A15 Ti₃Au; DFT-r2SCAN; density of states N(E) averaged over approximately E_F ± 0.4 eV: 0.992 states/eV per atom
Ni₈CuAg₅ [No. 38]; DFT-r2SCAN; calculated density: 9.757 g/cm3; avg. NN distance r_NN: 2.496 Å; a-axis length: 3.791 Å; lattice parameter b: 3.791 Å; c-axis length: 25.40 Å; mean nearest-neighbour (NN) distance of copper for a coordination number of 12: 2.722 Å
(100) ordered CdSn₀.₅Si₀.₅P₂ surface [No. 82], thickness t = 5.8 Å; DFT-PBEsol; calculated band gap: 0.99 eV
Sc6AlN7 [R-3m]; DFT-PBEsol; K_0: 217 GPa
YGaGe [No. 156], neutral Y monovacancy (V_Y), 24-atom supercell; r²SCAN-L; density of states N(E) averaged over approximately E_F ± 0.4 eV: 0.283 states/eV per atom
(100) La₃Ni₂N₃P₂ surface [No. 139], thickness t = 5.7 Å; DFT-r2SCAN; E_surf: 1.57 J m-2
HfScZnAl₃ [No. 160]; DFT-r2SCAN; calculated density: 5.985 g/cm3; avg. NN distance r_NN: 2.758 Å; mean nearest-neighbour (NN) distance of scandium for a coordination number of 16: 3.116 Å; mean nearest-neighbour (NN) distance of hafnium for a coordination number of 16: 3.115 Å
(112̄0) MnPdS₂ surface [No. 166], thickness t = 6.2 Å; DFT-HSE06; workfunction: 5.22 eV
(010) TiSi₃C₄ surface [No. 8], thickness t = 4.7 Å; HSEsol; calculated band gap: 0.83 eV
MgI₂ (magnesium diiodide) [No. 156]; rVV10; average electron effective mass: 0.52 m_0
NbVI₆ [No. 162], neutral Nb antisite on the I site (Nb_I), 24-atom supercell; r²SCAN+D3(BJ); total magnetization of the cell: 5.997 μ_B; max. atomic spin moment m_s: 2.647 μ_B
ordered CaRh₂In₀.₅Ga₁.₅ [No. 115]; optB88-vdW; density of states N(E) averaged over approximately E_F ± 0.4 eV: 0.405 states/eV per atom
CaNbB₄, (112̄0)-oriented slab, thickness: approx. 8 Å; optB88-vdW; density of states N(E) averaged over approximately E_F ± 0.2 eV: 0.406 states/eV per atom
Ru2Co [P-3m1], (0001) surface, 12.6 Å film; optB88-vdW; density of states N(E) averaged over approximately E_F ± 0.2 eV: 1.566 states/eV per atom; spin polarisation of the electronic states near the Fermi level: -6.40 %; max. atomic spin moment m_s: 0.802 μ_B
Co₂NiCu [No. 156]; EAM (force field); lowest q = 0 optical phonon frequency ν_opt (minus sign if imaginary): 88.93 cm-1
IrSn₂ [No. 225], In dopant on a Sn site (In_Sn), site fraction 1/16; DFT-HSE06; density of states N(E) averaged over approximately E_F ± 0.4 eV: 0.356 states/eV per atom
Sn₂HgBi₂ [No. 127]; DFT-HSE06 (remark: doubtful: it includes the strain energy of another functional's geometry); formation energy per atom: 0.14 eV per atom
ScCr₂W₃ [No. 8]; DFT-PBEsol; formation energy per atom: 0.16 eV per atom
GeSbTe₃ [No. 160]; DFT-HSE06; calculated band gap: 0.00 eV
(0001) Sc₄Co₂Au surface [No. 166], thickness t = 14.2 Å; WC; workfunction: 1.97 eV
TaRhNi2 [Amm2], neutral Ni vacancy (site 1 of 3), 32-atom cell; AM05; density of states N(E) averaged over approximately E_F ± 0.4 eV: 0.513 states/eV per atom
Ti₆Cu₄InPb₅ [No. 38]; r²SCAN+rVV10; atomic volume: 18.3 Å³/atom
MgScPdNi [No. 216], neutral Pd antisite on the Ni site (Pd_Ni), 32-atom supercell, elemental reference states; DFT (LDA) (remark: doubtful: it includes the strain energy of another functional's geometry); defect formation energy: -1.14 eV
(100) SrPdMnGe₂ surface [No. 119], thickness t = 4.3 Å; DFT-PBEsol; avg. NN distance r_NN: 2.590 Å; extent of the slab's atomic coordinates along the surface normal: 3.057 Å; smallest interatomic separation: 2.451 Å
LaPdGaAl₂, (100)-oriented slab, approximately 9 Å in thickness, {100}-oriented in the parent tetragonal frame, indium in place of the outermost aluminum; DFT-PBEsol; avg. NN distance r_NN: 2.658 Å; height difference Δz between the highest and lowest atoms: 7.574 Å; nearest-neighbor distance between a substituted site and the rest of the film: 2.703 Å
Cu3AsS4 [I-42m], Co substituting for Cu (site 1 of 2), 1 in 15; DFT-r2SCAN; density of states N(E) averaged over approximately E_F ± 0.4 eV: 0.316 states/eV per atom
Be₁₇Ta₂ [No. 166], neutral Ta monovacancy (V_Ta), 38-atom supercell; DFT-PBEsol; density of states N(E) averaged over approximately E_F ± 0.4 eV: 0.180 states/eV per atom
Sc₂CrC₂ [No. 12], vanadium dopant on a Cr site, site fraction 1/6; DFT-r2SCAN; substitution energy E_sub: -0.55 eV
Sn₂Si₂CGe₃ [No. 35]; DFT-HSE06; formation energy per atom: 0.28 eV per atom
(112̄0) SrCaNF surface [No. 160], thickness t = 5.4 Å; DFT-HSE06; E_vac − E_CBM: 1.85 eV
TiNbZn₄ [No. 216], neutral Zn monovacancy (V_Zn), 24-atom supercell, elemental reference states; DFT-HSE06 (remark: doubtful: it includes the strain energy of another functional's geometry); defect formation energy: 1.69 eV
WMo2Ru5 [Fmm2], neutral Mo-on-W antisite, 32-atom cell; DFT-PBEsol; density of states N(E) averaged over approximately E_F ± 0.4 eV: 0.862 states/eV per atom